formula; system; method; remark; only stable charge state within the gap of amorphous InGaZnO4 [e]
near-interface oxygen vacancy in a-SiO2/a-InGaZnO4; site with 1 In, 1 Si and 1 Zn neighbors in amorphous InGaZnO4, 0.7 Å away from interface 2; HSE06; "one site in one model; shallow levels aren't counted; a lower structure may be missing"; 2
an O vacancy with added Cl near the interface of amorphous Al2O3 on amorphous InGaZnO4; 1.5 Å into the amorphous InGaZnO4 from interface 1; HISS; "one site in one model; shallow levels aren't counted"; 1